Computed values

LDA (VWN) run on MoTiSiC3 in P3m1, no. 156 finished: density of states within about 0.2 eV of the Fermi energy = 0.455 states/eV per atom